[r2SCAN + Landauer transport] Ag at the Σ13 (431)[-111] symmetric tilt grain boundary in fcc Cu, substituting for Cu, 1.02 solute atoms per nm² (remark: this method missed its lab check on pure metals' clean boundaries; may not be converged): specific resistance added to the clean boundary's = 0.008 fΩ m², specific resistance = 0.150 fΩ m², mean electron reflection probability = 14.8 %, Landauer conductance per area = 0.9856 ×10¹⁵ S/m²